CsK<sub>2</sub>Sb<sub>2</sub>Br<sub>9</sub> (P-3m1) by r2SCAN+rVV10 shifted to the HSE06 gap -> calculated onset above band gap 0.06 eV, onset of direct absorption at 10 per μm 2.68 eV, direct absorption at 589 nm 0.00 per μm, efficiency of an ideal solar cell 0.5 μm thick by direct absorption 15.0 %
Cs<sub>3</sub>WH<sub>7</sub> (Fmm2) by r2SCAN shifted to the HSE06 gap -> calculated onset above band gap 0.23 eV, onset of direct absorption at 10 per μm 4.15 eV, direct absorption at 589 nm 0.00 per μm, efficiency of an ideal solar cell 0.5 μm thick by direct absorption 4.1 %